Computed values

At the r²SCAN level, a neutral C vacancy in Sc₄CSe₃ [Cmmm, orthorhombic] (32-site supercell) shows a density of electronic states g(E) within roughly 0.4 eV on either side of the Fermi level of 0.406 states/eV per atom. According to r²SCAN, a neutral Zr vacancy in ZrNi₂Cu [I4/mmm, tetragonal] (32-atom host supercell, chemical potentials taken from the elemental phases) has an E_form of 3.51 eV. According to vdW-DF2, VMo₂ [Cmcm, orthorhombic] has a density of electronic states g(E) within roughly 0.2 eV on either side of the Fermi level of 0.609 states/eV per atom. At the GGA-PBEsol level, Pt on the Pd site (next to 4 Pd and 8 V) in V₂Pd₃ [I4/mmm, tetragonal] (1 in every 15 substituted) shows a substitutional energy of -0.78 eV. At the r²SCAN level, a (1 1 0)-oriented surface of elpasolite K₂NaCrF₆ (film thickness 11.7 Å) shows a magnetization M of 0.30 μ_B/atom. According to DFT-LDA, the (001) surface of Au8In2Ge [Immm] (17.7 Å film) has a work function φ of 4.68 eV. At the N12 level, TiCl₂I [Cmcm, orthorhombic] (remark: doubtful: the cell's symmetry or starting geometry may have kept it from a lower structure) shows a magnetization M of 0.04 μ_B/atom. According to MS1, a (0 1 0)-oriented surface of In₅NP₃As [Cm, monoclinic] (film thickness 8.1 Å) (remark: doubtful: it includes the strain energy of another functional's geometry) has a surface energy σ of 0.57 J/m2. According to r²SCAN+SOC, In on the Ga site in Ta₂GaC MAX phase [P6₃/mmc, hexagonal] (1 in every 8 substituted) has a density of electronic states g(E) within roughly 0.4 eV on either side of the Fermi level of 0.346 states/eV per atom. According to optPBE-vdW, a neutral O interstitial in Ti10CuSb5 [C2] (32-atom cell, from the pure elements) (remark: doubtful: it includes the strain energy of another functional's geometry) has an E_form of -4.29 eV. According to r²SCAN, the (100) surface of Na2UO4 [Pbam] (5.7 Å film) has a surface energy σ of 0.58 J/m2. At the GGA-PBEsol level, Ta on the Hf site (6-fold site) in Hf₅Si₄ [P4₁2₁2, tetragonal] (1 in every 20 substituted) shows a substitutional energy of 0.08 eV. At the HSE level, a neutral Mg vacancy (11-fold site) in BaMg6Ag4 [P-6m2] (33-atom cell) shows a density of electronic states g(E) within roughly 0.4 eV on either side of the Fermi level of 0.462 states/eV per atom. At the HSE12 level, ZrMnP [Pnma, orthorhombic] shows a calculated bandgap of 0.00 eV. At the GGA-PBEsol level, a (112̄0)-oriented surface of Pb₄SSe₂Te [R3m, rhombohedral] (film thickness 8.7 Å) shows a calculated minimum direct band gap of 1.098 eV. According to HSE, Cs substituting for Rb in RbPO2H2 [Pnma] (25% Cs) has a calculated largest gap near E_F of 6.639 eV and a calculated highest occupied to lowest unoccupied eigenvalue gap of 6.639 eV. At the PET-OMat-S (machine-learned potential) level, a neutral Sc vacancy (next to 1 Cu and 1 Ru) in Sc₈RuCu₂ [P1̄, triclinic] (33-atom host supercell, chemical potentials taken from the elemental phases) (remark: doubtful: a label or description may not fit the structure that was computed) shows an E_form of 1.69 eV. According to SG4, Ti₄Al₃ [P6₃/m, hexagonal] has a density of electronic states g(E) within roughly 0.4 eV on either side of the Fermi level of 0.770 states/eV per atom. According to HSE, Ca₆AuSb₂ [P6̄2m, hexagonal] has a calculated bandgap of 0.00 eV. At the r²SCAN level, a (100) film of PdF4 (about 12 Å thick) shows an EA of 8.96 eV. According to GGA-PBEsol, a (1 0 0)-oriented surface of ordered MgSe₀.₈Te₀.₂ [I4̄m2, tetragonal] (film thickness 8.6 Å) has a calculated bandgap of 2.05 eV. At the OFR2 level, Y₂Pt [Pnma, orthorhombic] shows a density of electronic states g(E) within roughly 0.4 eV on either side of the Fermi level of 0.942 states/eV per atom. According to HSE, a neutral O vacancy in CaC4O4 [I41/amd] (36-atom cell, from the pure elements) has an E_form of 4.54 eV. At the r²SCAN level, a (0001)-cut slab of Fe₂Co₃ (roughly 8 Å in thickness, a {111} face of the cubic parent, outermost cobalt substituted with nickel) shows a work function φ of 4.39 eV.